Calculated properties

1. InOCl on MgAl2S4: r2SCAN+rVV10 interlayer adhesion energy 9.74 meV/Å², interlayer distance 3.44 Å, interface dipole barrier -0.00654 eV
2. P6$_{3}$/mmc Ti$_{3}$AlC$_{2}$(0001) grown on Fm-3m ScS(100): r2SCAN+rVV10 W$_{sep}$ 2.52 J m⁻², minimum interfacial distance 2.55 Å, contact potential V$_{c}$ 2.07 eV
3. P63/mmc WS2(0001) on P31c Si3N4(10-10): r2SCAN+rVV10 with HSE06 band edges VBO (WS$_{2}$ relative to Si$_{3}$N$_{4}$) 0.210 eV, CBO (WS$_{2}$ relative to Si$_{3}$N$_{4}$) -4.43 eV
4. Fm-3m Pt(100) grown on Pm-3m KTaO$_{3}$(100): r2SCAN+rVV10 (remark: this method failed a lab check: work of separation) W$_{sep}$ 0.649 J m⁻²
5. Fm-3m Pt(111) grown on P4/mmm FeNi(101), coincidence cell 2: r2SCAN+rVV10 W$_{sep}$ 4.84 J m⁻², minimum interfacial distance 2.41 Å, contact potential V$_{c}$ 0.712 eV
6. P6$_{3}$/mmc Zn(0001) grown on P6$_{3}$/mmc BN(0001), coincidence cell 2: r2SCAN+rVV10 minimum interfacial distance 3.35 Å, potential step due to the interface dipole 0.683 eV
7. Pm-3m BaMoO3(100) on Fd-3m Si(100), fit 3: r2SCAN+rVV10 with HSE06 band edges (remark: this method failed a lab check: a barrier's change between two metals on one substrate) E$_{c}$ − E$_{F}$ at the interface 0.577 eV, E$_{F}$ − E$_{v}$ at the interface 0.539 eV
8. P63/mmc Cd(0001) on P21/m HfSe3(001): r2SCAN+rVV10 with HSE06 band edges (remark: this method failed a lab check: a barrier's change between two metals on one substrate) E$_{c}$ − E$_{F}$ at the interface 0.613 eV, E$_{F}$ − E$_{v}$ at the interface 0.214 eV
9. R-3 CaPdF$_{6}$(11-20) grown on I4/mmm Ba$_{2}$ZrO$_{4}$(001): r2SCAN+rVV10 W$_{sep}$ 0.783 J m⁻², minimum interfacial distance 2.49 Å, potential step due to the interface dipole 3.01 eV
10. R-3m PdCoO$_{2}$(01-12) grown on Pm-3m Mg$_{3}$NF$_{3}$(100): r2SCAN+rVV10 (remark: this method failed a lab check: work of separation) W$_{sep}$ 1.64 J m⁻²
11. Pnma Sr$_{2}$Sn(101) grown on P2$_{1}$/c HfO$_{2}$(10-1): r2SCAN+rVV10 W$_{sep}$ 1.42 J m⁻², minimum interfacial distance 2.29 Å, potential step due to the interface dipole -0.590 eV
12. La$_{2}$Ni$_{16}$Ga (R3m, rhombohedral): r2SCAN meta-GGA B$_{0}$ 153 GPa
13. P6$_{3}$/mmc C(0001) grown on P-4m2 InGaAs$_{2}$(100) [zincblende (110)]: r2SCAN+rVV10 minimum interfacial distance 3.47 Å, potential step due to the interface dipole -0.365 eV
14. Fd-3m Gd$_{2}$Sn$_{2}$O$_{7}$(110) grown on F-43m GaP(110): r2SCAN+rVV10 W$_{sep}$ 1.00 J m⁻², minimum interfacial distance 1.93 Å, potential step due to the interface dipole -1.21 eV
15. AlN/GaN interface on a (0001) Al$_{0.5}$Ga$_{0.5}$N substrate: HSE06 + spin-orbit coupling (remark: this method failed a lab check: barrier for holes) VBO (AlN relative to GaN) -0.691 eV; vs measured: the interface of AlN with GaN: valence band offset = 0.8 eV (GaN's edge is the higher, on SiC or Al2O3 substrate, in-situ XPS)
16. BaTiO$_{3}$/Ba$_{x}$Sr$_{1-x}$HfO$_{3}$ (x = 0.5) interface on a (001) SrZr$_{0.5}$Sn$_{0.5}$O$_{3}$ substrate: a dielectric-dependent hybrid + spin-orbit coupling (remark: this method failed a lab check: barrier for electrons) CBO (Ba$_{0.5}$Sr$_{0.5}$HfO$_{3}$ relative to BaTiO$_{3}$) 2.14 eV